Computed values

Si3O4BrCl3 (C2, No. 5) by DFT-r2SCAN → formation enthalpy -2.22 eV/atom
K2F5 (C2/m, No. 12) by r2SCAN+rVV10 → formation enthalpy -1.79 eV/atom
FeNi3Al2 (P-3m1) by DFT-r2SCAN → mass density 6.80 g cm⁻³, energy relative to competing phases 24 meV/atom, cohesive energy per atom 4.77 eV/atom, density of states at the Fermi level 0.62 per eV per atom
lutetium oxide fluoride (LuOF) (P4/nmm, No. 129) by HSE06+D3 → theoretical E_gap 6.31 eV
Li2SrSiS4 (I-42m, No. 121) by DFT-r2SCAN → formation enthalpy -1.58 eV/atom
Fe7InN2 (Fm-3m, No. 225) by DFT-r2SCAN → mass density 7.78 g cm⁻³, energy relative to competing phases 78 meV/atom, cohesive energy per atom 4.46 eV/atom, density of states at the Fermi level 0.68 per eV per atom
Pb2VO2F5 (P-1) by DFT-r2SCAN → theoretical E_gap 2.80 eV
Mg2FeRuO6 (R3, No. 146) by r2SCAN+U → formation enthalpy -2.07 eV/atom
La2ThSnS3 (Cc, No. 9) by r2SCAN with spin-orbit coupling → bandgap computed using r2SCAN with SOC 0.07 eV
germanium diphosphide (GeP2) (Pbam, No. 55), gap: G0W0, wavelength: 589, thickness: 500 by DFT-r2SCAN → theoretical Kane energy at the minimum direct band gap 0.14 eV
sodium hexafluorophosphate (NaPF6) (R3, No. 146) by DFT-r2SCAN → ion-clamped dielectric constant (r²SCAN) 1.77
TiVBe3 (P4/mmm, No. 123) by DFT-r2SCAN → total magnetic moment per atom 0.00 μB/atom
Sr3CaSi8 (R32, No. 155) by DFT-r2SCAN → atomic volume 22.9 A^3/atom
LiMnF4 (P21/c, No. 14) by DFT (HSE06) → bandgap of the HSE06 calculation used as input to G0W0 3.73 eV
CrPt2Zn2 (I4mm, No. 107) by DFT-PBE → atomic volume 14.6 A^3/atom
LiAuI4 (Pc, No. 7) by DFT-HSE06 → theoretical E_gap 0.95 eV
KMoF4 (Cmcm, No. 63) by DFT-PBE → atomic volume 17.6 A^3/atom
rock-salt mercury(II) sulfide by r2SCAN+rVV10 → total magnetic moment per atom 0.00 μB/atom
KIn4 (I4/mmm, No. 139) by r2SCAN+rVV10 → atomic volume 29.3 A^3/atom
Cd3Fe(SO4)4 (Pm) by DFT-r2SCAN → formation enthalpy -1.50 eV/atom
CaPd8Al4 (I4/mmm, No. 139) by DFT-PBE → total magnetic moment per atom 0.00 μB/atom
Ce2GdSi6 (P6/mmm, No. 191) by DFT-r2SCAN → atomic volume 19.6 A^3/atom
AgPtF6 (P-1) by DFT-r2SCAN → formation enthalpy -1.48 eV/atom
Hf2ZrV3Al3 (R-3m, No. 166) by DFT-r2SCAN → total magnetic moment per atom 0.11 μB/atom
Zr2NiSi2 (C2/m, No. 12) by DFT-r2SCAN → theoretical E_gap 0.00 eV
bracewellite (chromium(III) oxyhydroxide) by r2SCAN+U+rVV10 → mass density 4.37 g cm⁻³, energy relative to competing phases 5 meV/atom; vs experimental value: density = 4.286 g/cm³ (bracewellite, calculated from X-ray cell)
Hf5Au4Al (P4/n, No. 85) by DFT-PBE → formation enthalpy -0.47 eV/atom
CdXe2Br2 (P-3m1, No. 164) by r2SCAN+rVV10 → formation enthalpy -0.69 eV/atom
TaVMoOs (P4/nmm) by DFT-r2SCAN → atomic volume 15.1 A^3/atom
lithium bisulfate (LiHSO4) (P21/c, No. 14) by r2SCAN+rVV10 → atomic volume 10.8 A^3/atom
Ag3Fe4O8 (C2/m, No. 12) by r2SCAN+U (remark: the magnetic order is undecided) → maximum atomic magnetic moment μ_max 3.98 μB, μ0M 0.05 T, abs(P(EF)) 38 %, ferromagnetic stabilization energy relative to the lowest competing magnetic order -20 meV per magnetic atom
CsLiPt (P63/mmc, No. 194) by DFT-r2SCAN → atomic volume 28.7 A^3/atom